r2SCAN gives a free-standing 1.25 nm thick (110) film of OsSi in Pm-3m (6 atomic layers) a density of states at the Fermi level of 0.368 states/(eV atom).

PBEsol gives random substitution of aluminum by rhenium in RuAl in Pm-3m (2.8 per 100 lattice sites, or 6% of the Al sites) a density of states at the Fermi level of 0.72 states/(eV atom).

LDA on PBEsol geometries gives random substitution of titanium by tungsten in TiSi2 in Fddd (2.9 per 100 lattice sites, or 9% of the Ti sites) a density of states at the Fermi level of 0.30 states/(eV atom).

PBEsol + non-self-consistent spin-orbit coupling on rescaled r2SCAN geometries predicts that a free-standing wire, 0.42 nm across and running along [100], of Nb3Al in Pm-3n (4 atoms per repeat, as AlNb3) has an electronic DOS per atom at the Fermi energy (smearing applied, Fermi energy in the bandgap) of 0.0021 states/(eV atom).